{"formula": "CoHfMoTi", "sg": "P4mm", "xc": "DFT-r2SCAN", "heat of formation [eV/atom]": -0.18}